Within r2SCAN, fergusonite LaNbO₄ is found to have a ρ_calc of 5.85 g/cm³, a ΔE vs. competing phases of -84 meV/atom and a cohesive energy (E_coh) of 7.05 eV atom⁻¹. As measured, it has a density of 5.906 g/cm³ (monoclinic, powder, X-ray density, XRD unit cell).

AcTiO₃ (space group R3̄c) was studied in r2SCAN, where its ρ_calc equals 8.31 g/cm³, its ΔE vs. competing phases equals -28 meV/atom, its cohesive energy (E_coh) equals 6.86 eV atom⁻¹ and its DOS at E_F equals 0.31 per eV per atom.

Within r²SCAN+U, LaBiCo2O6 (space group P4mm) is found to have a ρ_calc of 7.09 g/cm³ and a ΔE vs. competing phases of 115 meV/atom.

Within r2SCAN, tetragonal LaOF is found to have a ρ_calc of 6.05 g/cm³, a ΔE vs. competing phases of 90 meV/atom and a cohesive energy (E_coh) of 6.61 eV atom⁻¹. In experiments on LaOF (CaF2 type, Fm-3m), the density is 6 g/cm³ (X-ray density from lattice constants, X-ray diffraction).

Within r²SCAN+D4, Zr₃O₄SeS (space group P4mm) is found to have a ρ_calc of 5.94 g/cm³.

Na₂Ge₃P₃ (space group C2/m) was studied in r2SCAN, where its ρ_calc equals 3.28 g/cm³, its ΔE vs. competing phases equals -21 meV/atom and its cohesive energy (E_coh) equals 3.32 eV atom⁻¹.

TlZnPS₄ (space group I222) was studied in r²SCAN+rVV10, where its ρ_calc equals 4.10 g/cm³, its ΔE vs. competing phases equals 28 meV/atom and its cohesive energy (E_coh) equals 3.39 eV atom⁻¹.

AgBiS2 (space group R-3m) was studied in r²SCAN+D4, where its ρ_calc equals 7.22 g/cm³ and its ΔE vs. competing phases equals 0 meV/atom. In the lab, AgBiS2 (matildite, P-3m1) shows a density of 6.9 g/cm³.

TlCu(SO₄)(OH) (space group P2₁/m) was studied in r²SCAN+rVV10, where its ρ_calc equals 5.61 g/cm³, its ΔE vs. competing phases equals -3 meV/atom and its cohesive energy (E_coh) equals 4.16 eV atom⁻¹.

Within r2SCAN, Y₄Rh₇Ge₆ (space group Im3̄m) is found to have a ρ_calc of 8.60 g/cm³, a ΔE vs. competing phases of -33 meV/atom, a cohesive energy (E_coh) of 5.58 eV atom⁻¹ and a DOS at E_F of 0.51 per eV per atom.

Within r²SCAN+rVV10, BeP₂O₆ (space group C2/c) is found to have a ρ_calc of 1.99 g/cm³, a ΔE vs. competing phases of 44 meV/atom and a cohesive energy (E_coh) of 5.61 eV atom⁻¹.

Within r2SCAN, Mo₂RuB₂ (space group P4/mbm) is found to have a ρ_calc of 9.44 g/cm³, a ΔE vs. competing phases of 93 meV/atom, a cohesive energy (E_coh) of 6.32 eV atom⁻¹ and a DOS at E_F of 0.55 per eV per atom.

Within r2SCAN, TiRuIrO6 (space group P42nm) is found to have a ρ_calc of 7.62 g/cm³, a ΔE vs. competing phases of 59 meV/atom, a cohesive energy (E_coh) of 5.68 eV atom⁻¹ and a DOS at E_F of 0.07 per eV per atom.

Within r²SCAN+rVV10, Sc₂OCl (space group R3̄m) is found to have a ρ_calc of 3.98 g/cm³, a ΔE vs. competing phases of 326 meV/atom, a cohesive energy (E_coh) of 5.33 eV atom⁻¹ and a DOS at E_F of 0.73 per eV per atom.

Within r2SCAN, Mg₂GaO₂(BO₃) (space group P2/m) is found to have a ρ_calc of 4.06 g/cm³ and a cohesive energy (E_coh) of 5.59 eV atom⁻¹.

Within r²SCAN+U, CaSO₄ (space group I4₁/a) is found to have a ρ_calc of 3.31 g/cm³. Experimentally, CaSO4 (anhydrite, Cmcm) has a density of 2.93 g/cm³ (given as specific gravity).

Within r²SCAN+rVV10, LiLuS₂ (space group I4₁/amd) is found to have a ρ_calc of 5.34 g/cm³, a ΔE vs. competing phases of 12 meV/atom and a cohesive energy (E_coh) of 5.19 eV atom⁻¹.

Within r²SCAN+U, RbCoO2 (space group P21) is found to have a ρ_calc of 4.47 g/cm³ and a ΔE vs. competing phases of 24 meV/atom. When RbCoO2 (orthorhombic, Pbca) is measured, the density is 4.46 g/cm³ (powder, directly measured, not X-ray density).

CsUS₃ (space group P6₃/mmc) was studied in r²SCAN+rVV10, where its ρ_calc equals 4.87 g/cm³ and its cohesive energy (E_coh) equals 4.81 eV atom⁻¹.

GaAlF₄ (space group P4/mbm) was studied in r²SCAN+rVV10, where its ρ_calc equals 3.76 g/cm³, its ΔE vs. competing phases equals 167 meV/atom and its cohesive energy (E_coh) equals 4.81 eV atom⁻¹.

Within r2SCAN, Li₅Zr₄N₇ (space group R3m) is found to have a ρ_calc of 4.69 g/cm³ and a DOS at E_F of 0.09 per eV per atom.

Within PBE, cubic CoZrF₆ is found to have a ρ_calc of 3.25 g/cm³, a ΔE vs. competing phases of -32 meV/atom and a cohesive energy (E_coh) of 5.26 eV atom⁻¹.

YPd3Ga2 (space group P6/mmm) was studied in r2SCAN, where its ρ_calc equals 8.67 g/cm³, its cohesive energy (E_coh) equals 4.49 eV atom⁻¹ and its DOS at E_F equals 0.526 per eV per atom.

Within r2SCAN, BeB2CN4 (space group I-4) is found to have a ρ_calc of 3.43 g/cm³, a ΔE vs. competing phases of 140 meV/atom and a cohesive energy (E_coh) of 6.22 eV atom⁻¹.

Li2SrGeSe4 (space group I-42m) was studied in r2SCAN, where its ρ_calc equals 4.19 g/cm³, its ΔE vs. competing phases equals -34 meV/atom and its cohesive energy (E_coh) equals 3.67 eV atom⁻¹.

Within r2SCAN, Nb₃GeN (space group Cmcm) is found to have a ρ_calc of 8.38 g/cm³, a ΔE vs. competing phases of 28 meV/atom, a cohesive energy (E_coh) of 6.43 eV atom⁻¹ and a DOS at E_F of 0.40 per eV per atom.

LiZnP (space group P6₃mc) was studied in r²SCAN+rVV10, where its ρ_calc equals 3.86 g/cm³ and its cohesive energy (E_coh) equals 2.89 eV atom⁻¹.

ZnWO₄ (space group P6₃mc) was studied in PBE, where its ρ_calc equals 3.28 g/cm³, its ΔE vs. competing phases equals -40 meV/atom and its cohesive energy (E_coh) equals 5.63 eV atom⁻¹. In the lab, ZnWO4 (wolframite, P2/c) shows a density of 7.872 g/cm³ (298 K, X-ray diffraction).

Bi₃O₃(OH)S (space group Cmc2₁) was studied in r²SCAN+rVV10, where its ρ_calc equals 8.79 g/cm³, its ΔE vs. competing phases equals 0 meV/atom and its cohesive energy (E_coh) equals 3.89 eV atom⁻¹.

CsZnAs (space group P6₃/mmc) was studied in r2SCAN, where its ρ_calc equals 4.92 g/cm³, its ΔE vs. competing phases equals -71 meV/atom and its cohesive energy (E_coh) equals 2.24 eV atom⁻¹.

RbLaTiO4 (space group P4/nmm) was studied in r2SCAN, where its ρ_calc equals 5.16 g/cm³, its ΔE vs. competing phases equals 36 meV/atom and its cohesive energy (E_coh) equals 6.15 eV atom⁻¹.

Within r2SCAN, K₂Pt (space group P6₃/mmc) is found to have a ρ_calc of 5.09 g/cm³ and a cohesive energy (E_coh) of 2.48 eV atom⁻¹.